Calculated properties

PBE+D3(BJ) predicts that monoclinic Mo$_2$NbS$_6$ (Cm, #8) has a unit cell dimension a of 5.559 angstrom, a lattice constant b of 9.631 angstrom, a lattice parameter c of 6.119 angstrom, a ρ$_{calc}$ of 5.074 g/cc, an avg. NN distance r$_{NN}$ of 2.407 angstrom and an average distance between Nb and its 6 nearest neighbours of 2.443 angstrom.
RPBE predicts that neutral lithium at an interstitial site in rhombohedral GaP (R$\bar{3}$m, #166) (28-atom simulation cell, Ga-rich chemical potentials) (remark: doubtful: it includes the strain energy of another functional's geometry) has a ΔE$_f$ of 0.80 eV.